DFT results

Calculations on the Ni vacancy on Ni/Si-terminated δ-Ni2Si(101) (unreconstructed surface, lowest-energy termination) with r2SCAN (remark: not checked against measurements) yield a Vineyard attempt frequency along [010] of 49 THz and an abs(ν‡), imaginary mode at the transition state, along [010] of 1.3 THz.

Calculations on an In atom (bonded to 6 O; 2.88 Å from the defect) at interstitial H (charge +1; as a hydroxyl; nearest metals Zn at 2.3 Å, Zn at 2.5 Å, In at 2.6 Å, Zn at 2.9 Å and In at 2.9 Å) in amorphous In-Zn-O with In:Zn = 1:1 with r2SCAN (remark: such values missed their lab check, which had only other elements; a learned potential made the glass) yield a C_Q(¹¹⁵In) of -199 MHz and a quadrupolar asymmetry parameter ηQ of 0.68.

Calculations on the elementary step Al(CH3)3F* + RhF5* → Al(CH3)2F* + Rh(CH3)F5* on Al/Rh-terminated RhAl(110) with RPBE//rev-vdW-DF2 (remark: this method puts whole depositions too far uphill) yield a reaction energy at infinite separation of the adsorbed species of 0.25 eV.

Calculations on the gas-phase reaction NbCl5 → NbCl4 + Cl with PBE0-D3(BJ) yield a Nb-Cl bond distance to the departing ligand in the reactant complex of 2.312 Å, a Σ(Wiberg-Mayer bond orders) to the leaving ligand of 0.95, a k_rel (relaxed force constant) of the bond undergoing dissociation of 216 N/m, a QTAIM charge of the leaving ligand in the reactant of -0.51 e and an electronic dissociation energy to unrelaxed fragments of 358 kJ mol⁻¹.

With transition-state theory on r2SCAN+rVV10, we obtain for the reaction O-H* + HfCl4 → O-HfCl3* + HCl at a full inhibitor layer of bis(dimethylamino)dimethylsilane (bound by SiMe2(NMe2)2 + H* → SiC4H12N* + C2H7N; 3.1 per nm²), less one molecule per cell, on amorphous Ta2O5 with 4.7 OH per nm² (1.27 nm² cell, gas at 10 Pa) (remark: not checked against measurements; one patch of a glass that a learned potential made; other bonds change too; the slab has a lower form; with estimated vibrations) a log10 of the reaction probability per impingement at T = 250 °C of -1.8.

With rev-vdW-DF2, we obtain for the band of the Ru-S stretch of S bonded to C and three Ru (the lower in wavenumber of 2 such; one mode per cell) at the reacting site after the step EtSH → SEt* + H* (EtSH dissociates at a bond to H) on bare Ru(0001) surface (A_cell = 1.0 nm²) (remark: not checked against measurements; the product may have lower forms) a per-cell infrared absorption intensity for light polarized normal to the surface of 0.1 km/mol.

With HSE06, we obtain for a silicon vacancy (V(Si)) in 4H-silicon carbide (4H polytype, charge -1, spin 3/2, on the hexagonal site of Si, about C3v symmetry, nucleus: C with 3 Si at 1.83 Å, with the most spin, mean of 4 alike) an isotropic ¹³C hyperfine coupling constant of 45.3 MHz, a ¹³C anisotropic hyperfine parameter b (A∥ = a + 2b) of 17.4 MHz, a Voronoi atomic spin population ρ of 0.603 electrons, a s-projected spin magnetization within the atom's PAW sphere of 0.029 electrons and a site-projected net spin of p character (PAW sphere) of 0.301 electrons.

Calculations on the reaction B-C + H2 → B-H + H-C of one molecule with one B-C bond in a-SiBCN containing 8 at.% H (Si28B24N54C8H10 cell) (attack at B bearing 1 N and 2 C, at one 1.72 Å bond selected for a low-energy TS, leaving C attached to 4 B with its other bonds at 87°, 109° and 119° to this one) with transition-state theory on r2SCAN+rVV10 (remark: not checked against measurements; the glass is a bond-switching model; other bonds change too; this glass's gap and easiest reactions may be those of defects; may be several orders of magnitude too high; no tunnelling or back reaction) yield a lg k at 25 °C (rate constant k in s⁻¹, reactant molecule already beside the bond) of -1.6 and a log10 of the number of reactions per bond per second at 25 °C when equilibrated with the gas at 1 bar of -3.0.